First-principles data

Formula, Symmetry, System, Theory, Remark, Result
Ni3Si2 (nickel silicide), Pmmn, "(100) face, spin-unpolarized", r²SCAN, -, vacuum work function 5.08 eV
ScHfN2 (scandium hafnium nitride), P4/mmm, -, "the bands' velocities (r²SCAN, with PBEsol's spin-orbit correction)", -, "bare plasma frequency from the r2SCAN functional, after any correction for spin-orbit effects 6.83 eV"
W-Re compound WRe, P4/nmm, (111) face, GGA-PBEsol, -, vacuum work function 4.44 eV
VO (vanadium oxide), Pmmn, -, Boltzmann equation in r²SCAN+U, without scattering by spins, r2SCAN+U Boltzmann-transport phonon thermal conductivity anisotropy factor (highest/lowest direction) at room temperature 1.32; r2SCAN+U BTE phonon thermal conductivity κ_ph in the direction of poorest heat conduction at room temperature 55.59 W/(m·K); average lattice thermal conductivity at room temperature (r2SCAN+U) 64.0 W/(m·K)
dolomite-type MgSn(BO3)2, -, -, r²SCAN, -, shear modulus μ 91 GPa; Young's modulus 228 GPa
Cu2CdGeTe4, I-42m, -, "r²SCAN+rVV10 with independent particles and HSE06's gap, at long wavelengths", -, IPA birefringence Δn(0) in the static limit 0.203; independent-particle refractive index in the long-wavelength limit 3.52
CsW2(NO2)F14, P-1, -, HSE, -, theoretical min. direct gap 6.00 eV
Hf-Mn-Ga-Sn compound HfMn6GaSn5, P-6m2, -, r²SCAN, -, compression modulus 69 GPa
CuZnGePN4, I-4, -, HSE, -, volume 10.4 Å^3/atom
CoMoN2 (cobalt molybdenum nitride), P63/mmc, -, r²SCAN, -, calculated density 7.96 g/cc; signed distance to the hull of all other phases (positive above) -24 meV per atom; cohesive energy 5.34 eV per atom
K4Pd2TeSe2S(001) surface, Pmm2, -, r²SCAN+rVV10, may be polar, surface energy per unit area 0.53 J/m^2
Ca-Ni compound Ca2Ni, Pnma, -, r²SCAN, -, current spin polarisation (positive for majority spin) 0.00 %; smallest principal value of the plasma frequency tensor 2.51 eV; maximum plasma frequency over all directions 2.81 eV; resistivity–mean free path product 26.8 10⁻¹⁶ Ω m²; resistivity–mean free path product along the most favorable axis 24.5 10⁻¹⁶ Ω m²; ρλ along the worst axis 32.9 10⁻¹⁶ Ω m²
Ruddlesden-Popper Ba2SnO4, -, "wavelength: 248, thickness: 2000, diameter: 50, bias: 3, gap: HSE06, bands: semilocal", "HSE06, with r²SCAN's spin-orbit correction", -, theoretical photodiode band gap 4.45 eV
CsCu3SeS2, P42/mmc, -, r²SCAN, -, "minimum principal-axis plasma energy ħω_p,min 2.57 eV; second-highest principal plasma energy divided by the highest 0.91; solar absorptance of a flat surface 61 %; luminous transmittance in daylight (200 nm film) 15 %; −Re(ε)/Im(ε) at a wavelength of 555 nm 0.00; power reflection coefficient at 555 nm 6 %"
Ni-Be compound NiBe3, Immm, spin-orbit: if heavy, r²SCAN, -, "Allen–Dynes logarithmic average frequency 28.6 meV; λ⟨ω²⟩ (r2SCAN, with any SOC correction) 561 meV²"
ordered Ge0.75Si0.25S2, P21/m, -, optB86b-vdW, -, volume 22.5 Å^3/atom
Cs2AgNbTe4 (cesium silver niobium telluride), Fddd, -, HSE, -, theoretical energy band gap 1.90 eV
ZnBeSe2 (zinc beryllium selenide), I-42d, -, r²SCAN+rVV10, -, shear modulus μ 41 GPa; Young's modulus 105 GPa
Nb-In-Bi compound Nb6InBi, Pm-3, -, r²SCAN, -, formation energy -0.04 eV per atom
Sr2CaGe2N2(30-1) surface, P21/m, -, r²SCAN, -, surface energy per unit area 0.84 J/m^2
Fe-Ni-Pt compound FeNi2Pt, P42/mmc, (001) face, r²SCAN, -, surface energy per unit area 2.39 J/m^2
Tl2Hg4AlBr4Cl5, P1, -, HSEsol, -, theoretical energy band gap 3.75 eV
Ba3Pd2S (barium palladium sulfide), Cmmm, -, r²SCAN, -, net magnetic moment μ 0.00 μB per atom
Pb2Si3O6(TeO3)2, P213, -, r²SCAN, -, volume 14.2 Å^3/atom
Ba-Au-Bi compound Ba2AuBi, Fm-3m, carriers: holes, "PBEsol, with HSE06's band energies", -, "hole mobility μ_h along the most favorable axis, calculated with full matrix elements 320 cm2/V·s; p-type weighted mobility μ_p(m_d*/m_0)^(3/2) 240 cm2/V·s; hole transport relaxation time τ_h 37 fs; abs(S) at n_h = 10¹⁸ cm⁻³ (same model) 430 uV/K; relative contribution of acoustic modes to the resistivity of holes, to the nearest 5% 10 %; hole density-of-states effective mass (HSE06 bands) 0.83 m_e"
In2TiMoO8 (indium titanium molybdenum oxide), P2, -, r²SCANh, -, theoretical min. direct gap 3.50 eV; calculated density 6.02 g/cc
Y4Ni3ZrO14 (yttrium nickel zirconium oxide), R-3m, temperature: 300, r²SCAN+U, -, "four-phonon contribution to the total scattering rate of heat-carrying phonons at room temperature (BTE, r2SCAN+U) 17.0 %; r2SCAN+U BTE phonon MFP at 50% thermal conductivity accumulation at room temperature 24.6 nm"
Li2CaYPd2PbBi, P-4m2, -, r²SCAN+rVV10, -, volume 19.9 Å^3/atom
CsHgSbTe3, Pbca, -, Boltzmann equation in r²SCAN, -, "off-diagonal share of the lattice thermal conductivity at room temperature from r2SCAN Boltzmann transport 28.00 %; κ_L,max/κ_L,min at room temperature (r2SCAN, BTE) 2.03; lattice thermal conductivity along the least conductive direction at room temperature (BTE, r2SCAN) 0.21 W/(m·K); mean fractional phonon linewidth at room temperature from r²SCAN Boltzmann transport calculations 4.50 %; Tr(κ_L)/3 (r2SCAN, T = 300 K) 0.34 W/(m·K)"
TiPtGa, P63/mmc, -, r²SCAN, -, net magnetic moment μ 0.00 μB per atom
MgAl2SiP4, I-42m, -, r²SCAN+rVV10, -, shear modulus μ 44 GPa; Young's modulus 114 GPa
RbCuSe (rubidium copper selenide), P63/mmc, (11-24) face, r²SCAN+rVV10, -, ionisation energy 3.00 eV